Calculated properties

Ge₇Si₅ in P3m1 by PBE → a-axis length 3.986 angstrom, c 19.51 angstrom
MgAg2 in Cmcm by PET-OMAD-S (machine-learned potential) → cell volume per atom 17 Å^3/atom
GeSi2 in Cm, neutral Ge-on-Si antisite (site 3 of 5), 36-atom cell by HSE03 → calculated largest Eg near the Fermi energy 0.967 eV, calculated electronic gap between occupied and empty levels 0.967 eV
orthorhombic dicalcium stannide (0 0 1) surface, 19.2 Å thick film by r²SCAN+rVV10 → work function 3.4 eV
iron palladium (11-20) surface in R-3m, 4.0 Å thick film by SevenNet-l3i5 (machine-learned potential) → γ_surf 1.8 J m-2
LaMn2Ge2 in I4/mmm, (101) surface, 7.5 Å film by PBE → work function 4.2 eV
zinc-blende cadmium selenide (1 1 0) surface in F-43m, 11.0 Å thick film by GLLB-SC → calculated lowest direct bandgap 2.289 eV [lab value: bulk CdSe (zincblende, F-43m): band gap 1.7 eV (300 K)]
Ti3C2Si in P63/mmc, P substituting for C, 1 in 16 by r²SCAN → substitution energy E_sub 1.4 eV
bcc chromium by PBEsol → a-axis length 2.813 angstrom, volumetric mass density 7.762 g cm⁻³, average nearest-neighbour interatomic distance 2.436 angstrom, minimum atomic pair distance r_min 2.436 angstrom [lab value: a = 2.885 Å (bcc, 293 K), density 7.19 g/cm³ (at STP)]
lead iodide in P6₃mc, nanosheet, 3-layer by PBE+D3(BJ) → cleavage energy 0.2 J m-2
Ti2CN in P4/mmm by PBEsol → electronic DOS in a window of about ±0.2 eV centered on the Fermi energy 0.307 states/eV per atom, average Fermi velocity 6.109 10⁵ m/s
K4IrO4 in I4/m, (100) surface, 15.6 Å film by PW91 → net magnetic moment μ 0.3 Bohr magnetons per atom